{"formula": "Ga2Zr5HfO2", "sg": "Amm2", "xc": "PBEsol", "ΔH_f [eV atom⁻¹]": -1.44}
{"formula": "Mn2PuSi2", "sg": "I4/mmm", "xc": "mBEEF", "remark": "doubtful", "net magnetization [μB per atom]": 0.18}
{"formula": "Pt3PdSe8", "sg": "R-3", "xc": "MACE-MPA-0 (machine-learned potential)", "cell volume per atom [Å³/atom]": 20.0}
{"formula": "NiCu3Cs4As4", "sg": "P1", "xc": "HISS", "maximum local spin moment [μ_B]": 0.969}
{"formula": "Sn3VSSe7", "sg": "Cm", "xc": "rVV10", "average layer spacing d_avg [angstrom]": 5.935}
{"formula": "Ni13V2", "sg": "P-1", "xc": "HISS", "electronic density of states near the Fermi level (within about 0.4 eV) [states/eV per atom]": 0.646}
{"formula": "Ti2Co2In", "sg": "P4/mbm", "case": "(100) surface, 10.5 Å film", "xc": "r2SCAN+rVV10", "calculated E_gap [eV]": 0.00}
{"formula": "Ta2Ti", "sg": "I4/mmm", "xc": "OFR2", "electronic density of states near the Fermi level (within about 0.4 eV) [states/eV per atom]": 1.621}
{"formula": "In2RhBa", "case": "(001) slab, about 8 Å thick", "xc": "SCAN+rVV10", "calculated E_gap [eV]": 0.00}
{"formula": "In4Al2B2Sb7As", "sg": "Imm2", "xc": "r²SCAN", "electronic density of states near the Fermi level (within about 0.4 eV) [states/eV per atom]": 0.110, "mixing energy relative to In2AlBAs4 and In2AlBSb4 in the Amm2 structure [meV per atom]": 47.61}
{"formula": "CuNa2F4(010) slab", "sg": "P2_1/c", "case": "9.2 Å film", "xc": "LDA", "net magnetization [μB per atom]": 0.14}
{"formula": "PdBa2PH(010) slab", "sg": "P2_1/m", "case": "8.8 Å film", "xc": "PBEsol", "ionization energy [eV]": 2.67}
{"formula": "In2Al3Y3N8", "sg": "P2/m", "xc": "PBEsol", "ΔH_f [eV atom⁻¹]": -0.98}
{"formula": "ZrY2N3(10-10) slab", "sg": "P-3m1", "case": "11.6 Å film", "xc": "r2SCAN+SOC", "electronic density of states near the Fermi level (within about 0.2 eV) [states/eV per atom]": 0.246}
{"formula": "Ti4CSb2", "sg": "I4/mmm", "case": "(001) surface, 21.0 Å film", "xc": "LDA", "electronic density of states near the Fermi level (within about 0.2 eV) [states/eV per atom]": 1.004}
{"formula": "Co2Sc5As", "sg": "Fmmm", "case": "neutral As-on-Co antisite, 32-atom cell, from the pure elements", "xc": "OFR2", "remark": "doubtful: it includes the strain energy of another functional's geometry", "E_form [eV]": -2.44}